DFT results

bare Cu(100), inhibitor layer of aniline (bound by aniline → C6H6N* + ½ H2), 1.01 nm² cell, 1.0 molecules per nm² / r2SCAN+rVV10 / average nitrogen–copper distance for the bonds that attach the adsorbate to the surface: 1.99 Å / average carbon–copper distance for the bonds that attach the adsorbate to the surface: 2.22 Å / average total Bader charge of the largest chemisorbed fragment of a molecule: -0.53 e / change in the surface-normal dipole moment per cell compared with the uninhibited surface, positive if its positive end is on the vacuum side: 0.50 e Å